Computed values

| Formula | Space group | Case | Theory | Result |
|---|---|---|---|---|
| CaAl2Si2-type BaCd2As2 | P-3m1 | Al on the Cd site, doped with 8.33% aluminum | GGA-PBE | lattice constant a 4.602 Å; lattice constant c 7.692 Å; mean distance from the doped site to its 4 nearest neighbours 2.593 Å; change in volume per atom -0.291 % |
| PbZnO2 | P4mm | - | r2SCAN+rVV10 | lattice constant a 3.954 Å; density 7.855 g/cm³; mean distance to the nearest neighbour 2.090 Å; mean spacing of the layers 4.118 Å |